Computed values

According to ωB97M-V//ωB97X-D3(BJ), the gas-phase DI channel e⁻ + MnOCl → 2e⁻ + MnO⁺ + Cl (remark: not checked against measurements; spin-contaminated) has a thermodynamic threshold energy at 0 K of 12.36 eV. At the ωB97M-V//ωB97X-D3(BJ) level, the gas-phase dissociative ionization e⁻ + Ni(EtCp)F → Ni(EtCp) + F⁺ + 2 e⁻ (remark: not checked against measurements) shows a thermodynamic threshold energy at 0 K of 22.62 eV. At the CCSD(T)//ωB97X-D3(BJ) level, the gas-phase dissociative electron attachment e⁻ + Si(nPr)Cl → SiCl⁻ + nPr (remark: not checked against measurements) shows a thermodynamic threshold energy at 0 K of 1.75 eV. At the r²SCAN-D4//ωB97X-D3(BJ) level, the gas-phase DEA process e⁻ + Y(SH) → Y + SH⁻ (remark: not checked against measurements; an atom's spin-orbit lowering may be too small) shows a thermodynamic threshold energy at 0 K of 1.41 eV. According to B2GP-PLYP-D3(BJ)//ωB97X-D3(BJ), the gas-phase dissociative ionization e⁻ + SbEt → Sb⁺ + C2H5 + 2 e⁻ (remark: not checked against measurements; an atom's spin-orbit lowering may be too small) has a thermodynamic threshold energy at 0 K of 10.49 eV. At the B2GP-PLYP-D3(BJ)//ωB97X-D3(BJ) level, the gas-phase ion-pair formation e⁻ + TaO(OMe)3 → Ta(OMe)3⁺ + O⁻ + e⁻ (remark: not checked against measurements) shows a thermodynamic threshold energy at 0 K of 12.26 eV. At the r²SCAN-D4//ωB97X-D3(BJ) level, the gas-phase dissociative electron attachment e⁻ + Htfac → tfac⁻ + H (parent molecule: trifluoroacetylacetone (enol), tfac: the neutral radical of the trifluoroacetylacetonato ligand) (remark: not checked against measurements) shows a thermodynamic threshold energy at 0 K of 0.54 eV. At the r²SCAN-D4//ωB97X-D3(BJ) level, the gas-phase dissociative electron attachment e⁻ + ZrCl3(NMe2) → ZrCl2(NMe2)⁻ + Cl (remark: not checked against measurements) shows a thermodynamic threshold energy at 0 K of 4.40 eV. At the ωB97M-V//ωB97X-D3(BJ) level, the gas-phase dissociative ionization e⁻ + TiCpBr2 → TiCpBr⁺ + Br + 2 e⁻ (remark: not checked against measurements) shows a thermodynamic threshold energy at 0 K of 10.44 eV. At the B2GP-PLYP-D3(BJ)//ωB97X-D3(BJ) level, the gas-phase dissociative ionization e⁻ + ZrCl4(SMe2) → ZrCl4 + Me2S⁺ + 2 e⁻ (remark: not checked against measurements) shows a thermodynamic threshold energy at 0 K of 9.40 eV. According to PBE0-D3(BJ)//ωB97X-D3(BJ), the gas-phase ion-pair formation e⁻ + TiCpMe → TiMe⁺ + Cp⁻ + e⁻ (remark: not checked against measurements) has a thermodynamic threshold energy at 0 K of 8.92 eV. At the ωB97M-V//ωB97X-D3(BJ) level, the gas-phase dissociative electron attachment e⁻ + BOI → BO⁻ + I (remark: not checked against measurements) shows a thermodynamic threshold energy at 0 K of 0.97 eV.